wurtzite GaN
functional: hybrid DFT (HSE06)
calculated bandgap: 2.94 eV
measured: band gap = 3.4 eV (2H)

CaCd₂ (space group I4/mmm)
functional: DFT (LDA)
density of states within about 0.2 eV of the Fermi energy: 0.419 states/eV per atom